First-principles data

We ran HSE on the (11-20) surface of Cr4GeC2As (space group P-6m2) (7.3 Å film) (remark: doubtful) and found that its electron work function is 4.65 eV. When RuPt2Ni2Al5 (110) (space group P4mm) (8.5 Å slab) is calculated with r2SCAN+rVV10, the electron work function is 4.90 eV. When a (110) film of MgZrAg (about 12 Å thick (on the ordered crystal's own axes), with Au for the outermost Ag) is calculated with SCAN+rVV10, the electron work function is 4.13 eV. When a (0001)-oriented film of MgAg3In3 (with a thickness of about 11 Å, orientation given in the ordered crystal's own axes) is calculated with HSE12+SOC (remark: doubtful: this k-mesh is coarse for a metal), the electron work function is 3.89 eV. We ran HSE03 on ZrTa5Mo6 (001) (space group Immm) (13.6 Å slab) and found that its electron work function is 4.77 eV. When the (010) surface of Ta5Mo (space group Cmmm) (13.8 Å film) is calculated with GGA-PBEsol, the electron work function is 4.87 eV. When BaPd2Ga (11-20) (space group R-3m) (8.8 Å slab) is calculated with LDA, the electron work function is 3.42 eV. When the (110) surface of Pd3AuZn4 (space group P4/mmm) (8.2 Å film) is calculated with vdW-DF2, the electron work function is 4.48 eV. We ran OFR2 on a sheet of NiSe (space group R-3m) (1 layer) and found that its electron work function is 4.68 eV. When HfMnIrRh (110) (space group F-43m) (6.6 Å slab) is calculated with r²SCAN, the electron work function is 4.50 eV. We ran MS-PBEl on the (100) surface of SrNbIr (space group P4/nmm) (9.1 Å film) and found that its electron work function is 3.10 eV. When Mo3CoNi2Si3 (100) (space group Imm2) (7.4 Å slab) is calculated with BEEF-vdW, the electron work function is 4.94 eV. When MnFe2Ni3 (110) (space group Amm2) (3.7 Å slab) is calculated with r²SCAN, the electron work function is 3.87 eV. When Mg3LaY2Ir3 (010) (space group Amm2) (18.8 Å slab) is calculated with HSE, the electron work function is 2.95 eV. We ran HSEsol on a (100)-oriented film of HfPd2Au6 (with a thickness of about 12 Å, orientation given in the ordered crystal's own axes) and found that its electron work function is 4.67 eV. When Zr3Ir2RhAl3 (10-10) (space group P-62m) (18.3 Å slab) is calculated with LDA, the electron work function is 4.19 eV. When the (010) surface of Y4CuIn (space group P21/m) (7.0 Å film) is calculated with LDA, the electron work function is 2.19 eV. When the (11-20) surface of SrHfB2C2 (space group P-3m1) (5.9 Å film) is calculated with r²SCAN, the electron work function is 2.35 eV. We ran r²SCAN on BaSr2Zn4 (100) (space group Immm) (6.6 Å slab) and found that its electron work function is 2.96 eV. When B3N2As (100) (space group I-4m2) (8.5 Å slab) is calculated with PBEsol+D3(BJ) (remark: doubtful), the electron work function is 4.07 eV. When Zr5Se4 (110) (space group I4/m) (21.9 Å slab) is calculated with r²SCAN, the electron work function is 3.42 eV. We ran LDA on CaBSi (11-20) (space group P-6m2) (10.6 Å slab) and found that its electron work function is 3.62 eV. When the (110) surface of CaYCu2Ga4 (space group Amm2) (3.6 Å film) is calculated with HSE, the electron work function is 3.05 eV. When Ti2Rh (110) (space group I4/mmm) (4.3 Å slab) is calculated with vdW-DF-cx, the electron work function is 3.81 eV. We ran HSE on Y2IrGe (100) (space group P21/m) (10.7 Å slab) and found that its electron work function is 3.53 eV. When Y3PtAu2In3 (10-10) (space group P-62m) (19.9 Å slab) is calculated with r²SCAN, the electron work function is 3.50 eV. When L21 Ni2CuSb (110) (10.4 Å slab) is calculated with GGA-PBEsol, the electron work function is 4.71 eV. We ran r²SCAN on IrPTe (001) (space group P21/c) (6.0 Å slab) and found that its electron work function is 4.78 eV. When BaAu2ZnIn (100) (space group I-4m2) (4.5 Å slab) is calculated with vdW-DF3-opt2, the electron work function is 3.38 eV. We ran HSE on the (110) surface of PdAl4Si (space group I41/amd) (10.5 Å film) and found that its electron work function is 4.43 eV. We ran r²SCAN on RbCuTe3 (001) (space group C2/c) (15.4 Å slab) and found that its electron work function is 4.85 eV. When Sr4Sn2Bi5 (100) (space group P2/m) (16.0 Å slab) is calculated with LDA, the electron work function is 4.24 eV.